We ran HSE on LiThNS in P4/nmm and found that its computed minimum direct energy gap is 3.28 eV, its computed fundamental gap including spin–orbit effects is 3.06 eV and its computed E_g^dir (with SOC) is 3.17 eV.
When tetragonal FrK₂TaPo₄ in I4̄2m, no. 121 is calculated with r2SCAN+rVV10, the energy separation between the two highest valence bands is 0.18 eV.
We ran r2SCAN shifted to the HSE06 gap on cubic Sr₂PtHfO₆ in Fm3̄m, no. 225 and found that its E_onset (direct absorption, α = 10/μm) is 5.06 eV, its coefficient of direct absorption for 589 nm light is 0.00 per μm and its limiting efficiency of a 0.5-micrometre-thick solar cell based on the direct absorption spectrum is 0.1 %.
We ran r²SCAN on the 119Sn Mössbauer spectrum of Au4AlSn5 in C2/m and found that its average Mössbauer isomer shift (IS) referenced to CaSnO₃ or SnO₂ is 2.65 mm/s.